Computed values

Crystal & Space group & System & Functional & Remark & Result \\
\hline
YHf2 & R-3m & - & rSCAN & - & DOS near EF (about ±0.2 eV) 1.098 states/eV per atom; mean Fermi velocity ⟨vF⟩ 2.916 10⁵ m/s \\
PtY2P & No. 38 & constrained to the Ca2PtP lattice & LDA (VWN) & - & DOS near EF (about ±0.2 eV) 0.527 states/eV per atom; mean Fermi velocity ⟨vF⟩ 3.399 10⁵ m/s \\
PbSi4C & No. 44 & - & mBEEF & - & DOS near EF (about ±0.2 eV) 0.241 states/eV per atom \\
ScHf2Ir3 & P4/mmm & - & r2SCAN+SOC & - & DOS near EF (about ±0.2 eV) 0.559 states/eV per atom \\
GaCuAgIr & No. 216 & - & PBEsol & - & DOS near EF (about ±0.2 eV) 0.368 states/eV per atom; mean Fermi velocity ⟨vF⟩ 7.377 10⁵ m/s; direction-averaged Drude plasma frequency 6.702 eV; directionally averaged resistivity–mean free path product 9.129 10⁻¹⁶ Ω m² \\
PbMn3 & No. 221 & - & AM05 & not the ground state & DOS near EF (about ±0.2 eV) 1.414 states/eV per atom; mean Fermi velocity ⟨vF⟩ 2.413 10⁵ m/s; spin polarization ratio near the Fermi energy -53.00 %; max. atomic spin moment ms 3.627 Bohr magnetons \\
SnW3 & No. 223 & - & rev-vdW-DF2 & - & DOS near EF (about ±0.2 eV) 0.502 states/eV per atom \\
CuSr2O4 & No. 139 & - & r2SCAN+D3(BJ) & - & DOS near EF (about ±0.2 eV) 0.306 states/eV per atom \\
CuAuLa2 & No. 225 & - & r2SCAN+SOC & - & DOS near EF (about ±0.2 eV) 0.769 states/eV per atom; mean Fermi velocity ⟨vF⟩ 4.307 10⁵ m/s \\
rock-salt GaP & Fm-3m & - & PBEsol & - & DOS near EF (about ±0.2 eV) 0.522 states/eV per atom; mean Fermi velocity ⟨vF⟩ 8.331 10⁵ m/s \\
Pd2AgAl & P4/mmm & - & PBEsol & - & DOS near EF (about ±0.2 eV) 0.295 states/eV per atom; mean Fermi velocity ⟨vF⟩ 8.852 10⁵ m/s; Hill shear modulus 56.57 GPa; E_Hill 151.7 GPa; elastic tensor component C11 233.5 GPa; elastic tensor component C12 107.0 GPa \\
Sb2Ga2PAs3 & No. 25 & - & r2SCAN+SOC & - & DOS near EF (about ±0.2 eV) 0.434 states/eV per atom \\
Sn2Rh3Ba & No. 191 & - & HSE06 & doubtful: differences from other cells or methods may come from unequal k-meshes, smearings or other settings & DOS near EF (about ±0.2 eV) 0.323 states/eV per atom \\
Ge2SSeTe2 & No. 156 & constrained to the Sn2SSeTe2 lattice & BEEF-vdW & doubtful: it relaxed to a cell whose proportions differ from the given one's by over 8% & DOS near EF (about ±0.2 eV) 0.791 states/eV per atom \\
CdRh5 & No. 123 & uniaxial strain ∥ [110]: +2.4%, transverse dimensions constant & optB86b-vdW & - & DOS near EF (about ±0.2 eV) 1.395 states/eV per atom \\
LuScSe2 & P4/mmm & - & LDA & - & DOS near EF (about ±0.2 eV) 0.512 states/eV per atom; mean Fermi velocity ⟨vF⟩ 7.203 10⁵ m/s \\
ZrScSi2As2 & No. 99 & - & LDA & - & DOS near EF (about ±0.2 eV) 0.507 states/eV per atom \\
ordered Ga0.25In0.75As & No. 164 & +3% shear, axes [1-100] and [0001] & r2SCAN & doubtful & DOS near EF (about ±0.2 eV) 0.364 states/eV per atom \\
AlIn2Ca3 & No. 65 & - & BEEF-vdW & - & DOS near EF (about ±0.2 eV) 0.452 states/eV per atom \\
Be2PbS3 & P-3m1 & - & TASK & - & DOS near EF (about ±0.2 eV) 0.034 states/eV per atom \\
MgTaNi2 & P4/mmm & on the lattice of MgTaRh2 & r2SCAN & - & DOS near EF (about ±0.2 eV) 0.485 states/eV per atom; mean Fermi velocity ⟨vF⟩ 4.397 10⁵ m/s \\
B2 TiRu & Pm-3m & -4.5% uniaxial strain along [111], other dimensions held & LDA & - & DOS near EF (about ±0.2 eV) 0.264 states/eV per atom; mean Fermi velocity ⟨vF⟩ 7.771 10⁵ m/s; E_strained − E_unstrained 37.97 meV/atom; tension-positive uniaxial stress -20.12 GPa \\
GaZr2Sb3 & No. 115 & - & PBEsol & - & DOS near EF (about ±0.2 eV) 0.361 states/eV per atom \\
NbCo4Al5 & P4/mmm & - & BEEF-vdW & - & DOS near EF (about ±0.2 eV) 0.551 states/eV per atom \\